DFT results

Co4MoTa (space group No. 216), Ru_Co defect, substitution level 1/16 by DFT (PBE) => density of states within about 0.4 eV of the Fermi level 1.588 states/eV per atom
ordered Si0.5Ge0.375Sn0.125 (space group No. 156), neutral V_Ge defect (site 2 of 3), 32 atoms/cell by AM05 => density of states within about 0.4 eV of the Fermi level 0.149 states/eV per atom